Computed values

Crystal; Space group; System; Method; Electron affinity [eV]
Mg2CdZnS4 (magnesium cadmium zinc sulfide); No. 8; (010) face, 8.0 Å thin film; LDA; 4.04